First-principles data

TaNb$_{2}$VN$_{4}$(11$\bar{2}$0) slab (space group P3m1), slab thickness = 7.2 Å / DFT-PBEsol / surface energy σ 3.17 J/m2
Zr$_{6}$CO$_{2}$(10$\bar{1}$0) slab (space group P$\bar{3}$1m), slab thickness = 19.5 Å / DFT-HSE06 / density of states N(E) averaged over approximately E$_{F}$ ± 0.2 eV 0.552 states/eV per atom
Ti$_{2}$MoAu(110) slab (space group Fm$\bar{3}$m), slab thickness = 8.9 Å / HISS (remark: doubtful: it includes the strain energy of another functional's geometry) / surface energy σ 2.25 J/m2
CoAuSn$_{6}$ (space group R$\bar{3}$), Fe replacing Co, 1 out of 4 / r2SCAN+rVV10 / degree of spin polarisation around E$_{F}$ -10.30 % / total magnetization of the cell 2.503 μ_B / maximum atom-resolved spin moment 2.615 μ_B
CoCu$_{3}$ (space group P$\bar{6}$m2) / DFT-PBEsol / formation energy per atom 0.09 eV per atom
Rb$_{5}$AgAs$_{2}$ (space group R$\bar{3}$m) / PET-OMat-S (machine-learned potential) / stiffness matrix element C44 3.98 GPa / Poisson's ratio (Hill) 0.311 / longitudinal sound velocity v$_{l}$ (polycrystalline) 2.443 km/s / aggregate shear-wave velocity V$_{S}$ 1.278 km/s / θ$_{D}$ from the mean sound velocity 126.6 K
ZrNbCN (space group P4mm) / DFT-r2SCAN / formation energy per atom -1.21 eV per atom
TaRhNi4 (space group F-43m) / rev-vdW-DF2 / density of states N(E) averaged over approximately E$_{F}$ ± 0.4 eV 1.169 states/eV per atom
HfAgZn, slab cut parallel to the (10$\bar{1}$0) plane, around 13 Å in thickness, indices relative to the ordered structure's axes, outermost Ag exchanged for Cu / DFT-r2SCAN / electron work function 4.25 eV
TiCu$_{2}$Ag$_{2}$Al (space group Amm2) / DFT-r2SCAN / crystallographic density D$_{x}$ 7.909 g/cc / average nearest-neighbor distance 2.617 Å / length of lattice vector a 4.464 Å / unit-cell edge length b 4.476 Å / lattice constant c 8.778 Å / average bond length from Cu to its 14 closest atoms 2.837 Å
CdSnPSb (space group P1), Ga substituting for Sn, 1 in 10 / DFT-PBEsol / theoretical HOMO-LUMO gap 0.000 eV
Ta$_{2}$Al$_{3}$ (space group Fdd2) / DFT-PBEsol / density of states N(E) averaged over approximately E$_{F}$ ± 0.2 eV 0.585 states/eV per atom
Ca$_{2}$BiSb(11$\bar{2}$0) slab (space group R3m), slab thickness = 7.3 Å / DFT (LDA) (remark: doubtful) / electron work function 4.02 eV
Zr$_{3}$InN (space group Cmcm), neutral Zr monovacancy (15-fold site), supercell of 30 atoms / WC / density of states N(E) averaged over approximately E$_{F}$ ± 0.4 eV 0.672 states/eV per atom
Sc2ZrPd (space group P4/mmm), (110) surface, 4.6 Å film / HISS / theoretical bandgap energy 0.00 eV
ScHfMo$_{4}$ (space group F$\bar{4}$3m), neutral Mo-on-Hf antisite defect, 24-atom host supercell, chemical potentials taken from the elemental phases / PET-MAD-S 1.6 (machine-learned potential) / energy of formation 1.35 eV